Simulation summary

Compound & Space group & System & Functional & Remark & Result & measured \\
\hline
beta-magnesium silicide & - & - & r2SCAN & - & ρ 2.00 g/cc; formation energy with respect to competing phases -85 meV/atom; crystal binding energy relative to isolated atoms 2.90 eV per atom & density = 1.95 g/cm³ \\
CaHfSi$_{2}$O$_{7}$ & C2 & - & r2SCAN & - & rigidity modulus 69 GPa; modulus of elasticity in tension 180 GPa & - \\
Sc$_{2}$AlB$_{6}$ & P6/mmm & - & r2SCAN & - & heat of formation -0.62 eV per atom & - \\
Rb$_{2}$SiSeS$_{2}$ & C2/m & - & r2SCAN+rVV10 & - & heat of formation -1.26 eV per atom & - \\
GdB & Cmcm & (010) facet & r2SCAN+rVV10 & - & surface energy σ 0.91 J m-2 & - \\
1T-silicon ditelluride & - & (01$\bar{1}$3) facet & vdW-DF3-opt2 & - & surface energy σ 0.26 J m-2 & - \\
MnTi$_{2}$O$_{4}$ & I4$_{1}$/a & - & r2SCAN+U & - & rigidity modulus 50 GPa; modulus of elasticity in tension 135 GPa & - \\
Sc$_{2}$Tc$_{3}$Si$_{4}$ & P2$_{1}$/c & (10$\bar{2}$) facet & r2SCAN & - & surface energy σ 2.00 J m-2 & - \\
Ca$_{3}$VN$_{3}$ & Cmcm & - & a search for hops corrected in HSE06 (with a learned potential, which alone relaxed some or all structures) & here with no correction for the supercell's size & E$_{m}$ (Cu_i, lowest-barrier path, HSE06) 0.611 eV & - \\
Sb$_{8}$Se$_{3}$S$_{9}$ & P$\bar{1}$ & - & HSE06 & - & calculated energy gap 1.68 eV & - \\
Bi2Mg4O9 & P-3c1 & Cu on Mg's site & the study of a defect (r2SCAN, against HSE06's band edges) & - & ΔE$_{f}$ of the defect at midgap under optimal growth conditions for its formation 0.10 eV & - \\
Magnéli phase V$_{6}$O$_{11}$ & - & (103) facet & r2SCAN+U & - & ΔE$_{ads}$(NH$_{3}$) at a metal/metalloid cation site -1.33 eV; relative energy of adsorption ΔE$_{ad}$(H$_{2}$O) − ΔE$_{ad}$(NH$_{3}$) at a surface metal or metalloid ion 0.18 eV & - \\
MgCoGe2 & Cmcm & (001) surface, no spin & r2SCAN & - & surface energy σ 0.99 J m-2 & - \\
Li$_{2}$BaGeO$_{4}$ & I$\bar{4}$2m & - & HSE06+D3 & - & average volume per atom 12.5 Å³/atom & - \\
Y$_{2}$Pt$_{3}$Cu & P6$_{3}$/mmc & (11$\bar{2}$0) facet, slab: large & RPBE & - & RPBE adsorption energy of O -1.18 eV & - \\
quadruple perovskite YCu$_{3}$V$_{4}$O$_{12}$ & - & (111) facet & r2SCAN & - & DFT-r2SCAN adsorption energy of atomic hydrogen -0.87 eV; DFT-r2SCAN adsorption energy of atomic sulfur -0.57 eV; r2SCAN-calculated ΔΔE_ads(H − S) -0.30 eV & - \\
BaAgTe$_{2}$ & P4/nmm & - & r2SCAN & - & heat of formation -1.08 eV per atom & - \\
ZrMnP & Pnma & - & r2SCAN & - & average volume per atom 14.8 Å³/atom & - \\
Mg$_{15}$PdHf$_{8}$O$_{32}$ & P1 & (2$\bar{1}$1) facet & r2SCAN & - & surface energy σ 0.97 J m-2 & - \\
V$_{3}$MoO$_{6}$ & R3 & (0001) facet & r2SCAN & - & surface energy σ 1.65 J m-2 & - \\
CaFe(CO$_{3}$)$_{2}$ & P$\bar{1}$ & - & r2SCAN+U & - & K$_{0}$ 100 GPa & - \\
FeCo$_{6}$ & R$\bar{3}$m & - & r2SCAN & - & rigidity modulus 106 GPa; modulus of elasticity in tension 271 GPa & - \\
Y$_{7}$FeAl$_{24}$O$_{48}$ & C2 & - & r2SCAN & - & K$_{0}$ 167 GPa & - \\
HfRh$_{6}$SiP$_{3}$ & P$\bar{6}$ & (20$\bar{2}$1) facet & r2SCAN & - & surface energy σ 1.67 J m-2 & - \\
CaLa$_{5}$Sn$_{3}$ & Pnma & - & r2SCAN & - & specific surface energy of the easiest face in its most favourable termination 0.71 J m-2 & - \\
Ta$_{8}$Ir & I4/mmm & - & r2SCAN & - & heat of formation -0.22 eV per atom & - \\
Ba6ZrNb4O18 & R-3m & (0001) surface & r2SCAN & - & ionization potential (IP) 5.09 eV & - \\
SrV$_{3}$O$_{8}$ & C2/m & (11$\bar{2}$) facet & r2SCAN+U & - & ΔE$_{ads}$(H$_{2}$O) at a metal/metalloid cation site -1.06 eV; ΔE$_{ads}$(NH$_{3}$) at a metal/metalloid cation site -1.00 eV; relative energy of adsorption ΔE$_{ad}$(H$_{2}$O) − ΔE$_{ad}$(NH$_{3}$) at a surface metal or metalloid ion -0.06 eV & - \\
Lu$_{8}$Y$_{7}$CrO$_{24}$ & P$\bar{3}$m1 & (11$\bar{2}$2) facet & r2SCAN & - & surface energy σ 1.39 J m-2 & - \\
InNb$_{3}$O$_{9}$ & P2$_{1}$ & - & r2SCAN for the defects, against the other code's G0W0 band edges & - & p-type doping limit above the G0W0 VBM 2.44 eV; E$_{CBM}$(G0W0) − E$_{F}$ at the n-type doping limit 0.24 eV & - \\
Y$_{2}$InSn$_{3}$ & Amm2 & - & r2SCAN+rVV10 & - & average volume per atom 25.7 Å³/atom & - \\
thallium(III) sulfide & P6$_{1}$ & - & HSE06 & - & calculated smallest valence-to-conduction band separation at the same k-point 1.17 eV; calculated SOC-corrected band gap 1.17 eV & - \\